tetragonal Cd2Cu4Ca in I4/mmm, (101) surface plane; r²SCAN; workfunction 3.31 eV
Mn6AlSi in P4/mmm, (112) surface; r²SCAN; workfunction 4.59 eV
trigonal Ga9AuPt8Ta8Hf in P31m, (10-10) surface plane; r²SCAN; workfunction 4.43 eV
Sr2Ni2Cu in P-3m1, (0001) surface, no spin; r²SCAN; workfunction 2.96 eV